Computed values

According to DFT-PBEsol, cubic Ba₆Se₈Zr (Fm-3m, No. 225) has a heat of formation of -1.91 eV/atom.
At the PET-OMat-S (machine-learned potential) level, monoclinic Cu₂Ir₂Ni (C2/m, No. 12) shows an average volume per atom of 13.0 Å^3/atom.